Simulation summary

When an O atom (bonded to 1 In and 2 Ga at 1.83 to 2.25 Å) in In-Ga-O in the amorphous phase (In:Ga at. ratio 1:2) (quenched structure 4, no defects) is calculated with r2SCAN meta-GGA (remark: such values missed their lab check; a learned potential made the glass), the C_Q (e²qQ/h) of ¹⁷O is 5.21 MHz and the η (EFG) is 0.68.